First-principles data

When the Se_Te^0 defect (site 5 of 5) in ordered Sb2Te2.5Se0.5 (P1, triclinic) (30-atom cell, from the pure elements) is calculated with SCAN (remark: doubtful: it includes the strain energy of another functional's geometry), the defect formation enthalpy ΔHf is -0.25 eV.

We ran DFT-LDA on the V_S^0 defect in ordered Zr0.5Ti0.5SSe (P-3m1, trigonal) (24-atom cell, from the pure elements) (remark: doubtful: it includes the strain energy of another functional's geometry) and found that its defect formation enthalpy ΔHf is 3.81 eV.

We ran PBE+D3 on an ordered Ge2.5Si1.5C(11-20) slab (R3m, rhombohedral) (7.2 Å film) and found that its D(E) averaged from about 0.2 eV below to about 0.2 eV above EF is 0.294 states/eV per atom.

We ran DFT (PBE) on a neutral K vacancy in K2NaCl3 (P-3m1) (24-atom cell) and found that its net spin magnetic moment per cell is 1 μ_B and its maximum site-projected spin moment is 0.054 μ_B.

We ran PBE+D3(BJ) on the (010) surface of GeSiN2O (Cm) (4.5 Å film) (remark: doubtful: it includes the strain energy of another functional's geometry) and found that its specific surface energy is 2.20 J/m2.

When the In_Nb defect (site 2 of 2) in ordered NbW0.5Mo0.5S4 (Pmm2, orthorhombic) (1 in 4) is calculated with GFN1-xTB (tight binding) (remark: doubtful: it relaxed to a cell whose proportions differ from the given one's by over 8%), the D(E) averaged from about 0.4 eV below to about 0.4 eV above EF is 0.518 states/eV per atom.

When Au10SrRb (P6/mmm, hexagonal) is calculated with r2SCAN meta-GGA (remark: doubtful), the D(E) averaged from about 0.4 eV below to about 0.4 eV above EF is 0.318 states/eV per atom and the formation energy referenced to the P6/mmm phases of RbAu5 and SrAu5 is 8.183 meV per atom.

When a (11-20) film of ordered Ga0.5Al0.5N (about 8 Å thick, with B for the outermost Ga) is calculated with r2SCAN meta-GGA, the valence band maximum below the vacuum level is 5.51 eV.

When the Ta_Ti defect in 1T-titanium(IV) selenide (P-3m1, trigonal) (under -3.6% of biaxial strain in the (0001) plane, 1 in 9) is calculated with optB88-vdW (remark: doubtful: it includes the strain energy of another functional's geometry), the energy of substitution is 0.89 eV.

When ordered AlSb0.5As0.5 (P-4m2, tetragonal) is calculated with GW (G₀W₀@PBE), the theoretical band gap is 1.26 eV.

We ran r2SCAN meta-GGA on Y3Na3Se2S4 (P-1, triclinic) and found that its volume is 23.6 A^3/atom.

When the Si_P defect (site 5 of 6) in GaIn2P3 (P3m1, trigonal) (16.7% Si) is calculated with HSE06 hybrid DFT (remark: doubtful), the net spin magnetic moment per cell is 0.010 μ_B and the maximum site-projected spin moment is 0.003 μ_B.